First-principles data

## ScSnGeSbSe5 (space group P3m1, no. 156)
r2SCAN0 results
calculated band gap Eg: 1.52 eV

## In3GaSe2S2 (space group P3m1, no. 156), +3% biaxial strain in the (0001) plane
PBE+D3(BJ) results
V/N: 27.4 Å^3/atom